{"compound": "cubic yttrium oxide", "system": "tin atom occupying an yttrium lattice site (SnY), at the Y site with 6 O neighbors (average distance 2.28 Å), spin moment 0 μB in the -1 charge state and 1 μB in the -2 charge state", "method": "DFT-HSE06", "remark": "one charge is never the lowest (negative U); such barriers missed their lab check, and real ones can be far lower", "classical electron capture barrier at charge -1 from the configuration coordinate diagram [eV]": 0.21}
{"compound": "the reaction Co(tmeda)Cl2* → CoCl2* + tmeda* on Si-terminated CoSi2(111) precovered with 2.7 N(CH3)2 per nm²", "system": "1.49 nm² cell, tmeda: tetramethylethylenediamine", "method": "rev-vdW-DF2", "remark": "DFT didn't follow the whole path; further bonds break past the saddle", "cobalt-nitrogen distance in the activated complex (bond being broken) [angstrom]": 3.38, "modulus of the imaginary harmonic frequency of the transition structure on a rigid slab [cm-1]": 75, "net atomic Bader charges summed over the adsorbate in the transition state [e]": -0.89, "E_ZPE(TS) − E_ZPE(IS) [eV]": -0.10}
{"compound": "bare Rh(111)", "system": "Ti atom (in Cl2Ti; bonded to 2 Cl, and to 4 Rh of the surface) of the adsorbed product of the step TiCl3* → TiCl2* + Cl* (earlier: TiCl4 dissociates at its bond to Cl), coverage 1.01 per nm²", "method": "r2SCAN ΔSCF on r2SCAN+rVV10 geometries", "remark": "its lab check passed, but had no case like this; its calibration, in a metal, may not carry over; the product may have lower forms; less sure for a transition metal in a compound", "binding energy of the Ti 2p3/2 photoemission line (zero at the Fermi level, calibrated using one measured line) [eV]": 454.54}
{"compound": "cubic Mo₃Al", "space_group": "Pm3̄n", "system": "vacancy-mediated nickel diffusion, substitutional on the Mo site, paired with V_Mo", "method": "optB86b-vdW on r2SCAN geometries", "remark": "the same calculation in r2SCAN missed its lab check; an upper bound", "activation energy of diffusion at a fixed vacancy concentration [eV]": 2.29}
{"compound": "bare α-quartz SiO₂(0001) surface, dangling bonds closed by siloxane bridges", "system": "band of the rock of CH3 bonded to Si (mixed with the antisymmetric Si-C stretch of CH3 bonded to Si; the 2nd highest in wavenumber of 3 such; 2 modes per cell) at the reacting site after the step SiMe3(NMe2) → SiMe3* + NMe2*, supercell cross-section 1.4 nm²", "method": "rev-vdW-DF2", "remark": "such values missed their lab check in r2SCAN+rVV10; the product may have lower forms", "harmonic freq. (intensity-weighted avg.) [cm-1]": 752}
{"compound": "amorphous In-Zn oxide (In:Zn = 5:1)", "system": "In atom (bonded to 6 O; 2.83 Å from the defect) at interstitial H (charge -1; as a hydroxyl; nearest metals In at 2.6 Å, In at 2.8 Å, In at 2.8 Å, In at 2.8 Å and In at 2.8 Å)", "method": "LAK on r2SCAN geometries", "remark": "such values missed their lab check, which had only other elements; a learned potential made the glass; it may ionize in a larger cell; metals trap two of the electrons, and in HSE06 such forms are almost never as stable as charge +1; includes a lasting rearrangement of the glass", "¹¹⁵In quadrupolar coupling constant C_Q [MHz]": -84}
{"compound": "monoclinic hafnium oxide", "space_group": "P2₁/c", "system": "niobium-yttrium pair (NbHf–YHf), ground-state configuration in each charge state", "method": "DFT-HSE06", "remark": "the supercell may bias an open shell's anisotropy; not checked against measurements", "lowest of the three principal elastic dipole components, charge -1, Fermi level pinned to the VBM (positive = lattice dilation) [eV]": 4.0, "middle principal elastic dipole moment at charge -1, Fermi level at VBM (sign convention: positive expands the crystal) [eV]": 6.2, "largest principal value of the elastic dipole tensor in charge state -1 with the Fermi level at the VBM (positive for lattice expansion) [eV]": 10.0}
{"compound": "SiH₃SiH₂SiH₂ on the Ni-precovered (7.8 atoms nm⁻²), Ni/Si-terminated NiSi(111) surface", "system": "cell cross-section 1.16 nm^2", "method": "rev-vdW-DF2", "remark": "this method missed its lab check on clean surfaces; an adsorbate has partly split; an adsorbed state may be short-lived", "formation energy referenced to gas-phase SiH₄ and H₂ [eV]": -3.92, "change in adsorption energy relative to the clean surface (positive = weaker binding) [eV]": -2.87}
{"compound": "amorphous InGaZnO₄ with 6.9 OH/nm²", "system": "band of the O-H stretch of weakly hydrogen-bonded OH bonded to Ga and In (one mode per cell) at the reacting site after the step O-Si(SiCl3)Cl2* + H2O → O-Si(SiCl3)Cl(OH)* + HCl (earlier: Si2Cl6 binds at O-H and loses Cl as HCl; SiCl3 = trichlorosilyl), supercell cross-section 1.2 nm²", "method": "rev-vdW-DF2", "remark": "not checked against measurements; one small patch, and a learned potential made the glass; the product may have lower forms", "I_IR per cell (E ⊥ surface) [km/mol]": 26}
{"compound": "In at the coincidence boundary between Cu (001) and TiN (001)", "system": "on the highest-compression Cu site, 1 solute per 0.83 nm², 13:9 surface-cell ratio, 33.7° in-plane rotation, TiN under 1.5% and 1.5% strain", "method": "DFT-r2SCAN", "remark": "not checked against measurements; an idealized interface, with no sites tried inside the TiN", "impurity segregation energy with respect to the substitutional position in bulk Cu (negative = attractive) [eV]": -0.31}
{"compound": "2×1-reconstructed Si(100) slab with both atoms of every dimer singly F-terminated", "system": "N atom (bonded to 2 C and Hf, and to Si of the surface) of intact adsorbed HfCp(NMe2)3, surface coverage 0.85 nm⁻²", "method": "r2SCAN on r2SCAN+rVV10 geometries", "remark": "partly dissociated, with a bond stretched by over 18%; at best metastable, as a reacted form is lower", "atoms-in-molecules (AIM) charge on N in the ground state [e]": -1.46, "N Bader charge (core-hole state, incl. hole charge) [e]": -1.30, "gain in QTAIM electron population of the adsorbate due to the core hole (exaggerates the charge transfer)": 0.22}
{"compound": "cubic diamond (carbon)", "system": "sulfur-hydrogen pair (S_C–Hᵢ), ground-state configuration in each charge state", "method": "DFT-r2SCAN", "relaxation volume ΔV_rel of the -1 charge state, Fermi energy at the valence band edge [Å³]": 11.7, "relaxation volume for q = -1, E_F at the CBM [Å³]": 10.9, "lower bound over defect orientations of the formation energy change per unit tensile biaxial strain in the (001) plane, charge -1, Fermi level at VBM [meV/%]": -726, "upper bound over defect orientations of the formation energy change per unit tensile biaxial strain in the (001) plane, charge -1, Fermi level at VBM [meV/%]": -520, "dE_f/dε for uniaxial stress ∥ [110] (ε > 0 in tension, q = -1, E_F = E_VBM, min. over orientations) [meV/%]": -599, "max ∂E_form/∂ε for [110] uniaxial stress, tension positive, maximum taken over orientations, charge state q = -1, ε_F = VBM [meV/%]": -117}
{"compound": "monoclinic ZrO₂, space group P21/c, with Ce substituted on 12.5% of the cation sublattice", "system": "epitaxial constraint: polar phase (111), biaxial strain +2%, orientation of lowest energy for this phase, 1 SQS, Zr₂₈Ce₄O₆₄", "method": "DFT (LDA)", "remark": "not checked against measurements", "relative energy with respect to the ferroelectric Pca2_1 film [meV per formula unit]": 4.9}
{"compound": "a shorted capacitor of wurtzite Al0.67Sc0.33N (0001) between Ti-ended TiN(111) electrodes", "system": "8 cation planes thick, ordered alloy with zigzag chains of the rarer cation, rock-salt TiN strained to fit the film, abrupt single-domain model, polarized from bottom to top, with one added N atom in the bottom electrode, one per 55 Å², neutral cell, planes counted from the interface that the polarization points away from", "method": "r2SCAN+rVV10", "remark": "not checked against measurements; the electrode is strained by up to 5.6%; an electrode reconstructed; the added atom left the layer that it was put in", "average cation Bader charge in cation layer 7 [e]": 2.22, "average cation Bader charge in cation layer 8 [e]": 1.74}
{"compound": "hydroxylated α-Al₂O₃(0001) surface bearing 15.3 bridging OH per nm²", "system": "reaction O-H* + BEt3 → O-BEt2* + C2H6 (first ligand exchange), slab area 1.37 nm² per cell", "method": "r2SCAN+rVV10", "remark": "this method missed its lab check on barriers; a higher saddle may lie on the way; other bonds change too", "E_act (adsorbed reactants → TS) [eV]": 1.64, "transition state energy E_TS referenced to the non-interacting reactants [eV]": 0.84, "reverse barrier from the adsorbed products [eV]": 2.38, "overall ΔE‡ including the desorption step (greatest rise from any state to any that follows it) [eV]": 1.64}
{"compound": "clean C54-TiSi₂(001)", "system": "surface Ti atom (bonded to 8 Si, and to C of the adsorbate; 0.1 Å below the adsorbate-free surface's top heavy atom; one of 2 alike) beside reacted CF2 (split into CF (on Si and Ti) and F (on Ti)), surface coverage 0.64 nm⁻²", "method": "RPBE ΔSCF on r2SCAN+rVV10 geometries", "remark": "its lab check passed, but had no case like this; the thin slab distorts; the surface is metastable, as it has a lower form; other products may be lower", "Ti 2p3/2 binding energy shift relative to the substrate peak [eV]": 0.40}
{"compound": "substitutional Cl on an Ir site at the metastable IrAl(110)/O-terminated α-quartz SiO₂(0001) coincidence interface", "system": "area per solute 1.27 nm², supercell with 10:6 surface cells, rotation angle 0°, in-plane strains in SiO₂ of 1.4% and -0.6%", "method": "DFT-PBEsol", "remark": "the same calculation in r2SCAN missed its lab check; an idealized interface, with no sites tried inside the SiO2; the partner has distorted; the clean interface may be only metastable; the fracture surfaces are metastable; the conductor would break within itself first; the bare oxygen-rich face may have a lower form", "change in ideal work of separation per segregant atom, Rice-Wang thermodynamic model, segregant on the IrAl fracture surface (negative if embrittling) [eV]": -1.73}
{"compound": "rocksalt lead selenide", "space_group": "Fm3̄m", "system": "interstitial boron atom (Bᵢ)", "method": "DFT-HSE06", "distance between B and its nearest neighbor Se in the +3 charge state [angstrom]": 2.10, "distance between B and its nearest neighbor Se in the +1 charge state [angstrom]": 2.06}
{"compound": "1L WS₂ covered by amorphous HfO₂", "system": "O atom (bonded to 1 O at 1.46 Å and 3 Hf at 2.09 to 2.29 Å; 1.5 Å from the defect's centre; 2.4 Å into the amorphous HfO2 from the interface) at an O dangling bond (backed by three Hf) (charge +1; 1.5 Å into the amorphous HfO2 from the interface) in a stack", "method": "HSE06 ΔSCF on HSE06+D3(BJ) geometries", "remark": "atoms' shifts narrowly missed their lab check; one small model of the interface; the defect has rebonded away from its first site", "ΔBE(O 1s) vs. the interior mean of defect-free amorphous HfO₂ [eV]": 3.06}
{"compound": "tetragonal iridium oxide (IrO₂)", "space_group": "P4₂/mnm", "system": "V_O–Cl complex, Cl adjacent to 3 Ir and 5 O, including the cost of creating the O vacancy, relative to gas-phase Cl₂ and pure oxygen", "method": "RPBE on rescaled r2SCAN geometries", "remark": "not checked against measurements", "heat of solution without zero-point correction [eV]": 3.01, "solution energy including r2SCAN zero-point energy [eV]": 3.07}
{"compound": "GeO₂ (amorphous)", "system": "one NH3 molecule, at one cell's bottleneck, in a ring of 11 Ge and 11 O atoms, centred 2.21 Å from the nearest atom of the undisturbed glass, closest contact H to O 1.84 Å", "method": "r2SCAN+rVV10", "remark": "a learned potential made the glass; a lower path may be missing", "hop distance over the barrier [angstrom]": 2.4, "largest net host-atom displacement for the hop across the barrier [angstrom]": 0.6, "single-hop migration barrier from the shallower site (coarser settings) [eV]": 0.38, "activation energy for that single hop out of the deeper well (coarser computational settings) [eV]": 0.44}
{"compound": "hydroxyl-covered wurtzite-type ZnO(0001) bearing 5.6 bridge-bonded OH groups per square nanometer", "system": "surface O atom (bonded to H and Zn, and to Ta of the adsorbate; donating an H bond to O; 0.4 Å above the adsorbate-free surface's top heavy atom) beside the adsorbed product of the step O-H* + Ta(NMe2)5 → O-Ta(NMe2)4* + HNMe2, surface coverage 0.92 nm⁻²", "method": "PBEsol ΔSCF on r2SCAN+rVV10 geometries", "remark": "its lab check passed, but had no case like this; the slab has an unscreened polarization field; the slab's own field lowers the top's lines by roughly 0.2 eV against the substrate's; the product may have lower forms", "BE(O 1s) relative to E_vac of the surface prior to adsorption (single-line experimental calibration) [eV]": 534.01, "O 1s binding energy shift relative to the substrate peak [eV]": 0.49}
{"compound": "amorphous In-Ga-Zn oxide (In:Ga:Zn = 2:1:2)", "system": "In atom (bonded to 6 O at 2.07 to 2.28 Å), defect-free, quenched sample 7", "method": "r2SCAN with semicore states", "remark": "such values missed their lab check, which had only other elements; a learned potential made the glass", "¹¹⁵In quadrupolar coupling constant C_Q [MHz]": -190}
{"compound": "O vacancy binding two H atoms in amorphous In-Ga-Zn-O (In:Ga:Zn = 1:4:1)", "method": "HISS", "remark": "a learned potential made the glass; not checked against measurements", "transition energy E(+2/0), standard deviation over sites, after any downhill jump in each charge state [eV]": 0.29}